Simulation summary

When rhombohedral NiSnF₆ (R-3) is calculated with HLE17, the maximum local spin moment is 1.750 Bohr magnetons.
When a (110)-oriented surface of cubic HfZrRuRh (F-43m) (d_slab = 9.1 Å) is calculated with HISS+SOC, the electronic DOS in a window of about ±0.2 eV centered on the Fermi energy is 0.356 states/eV per atom.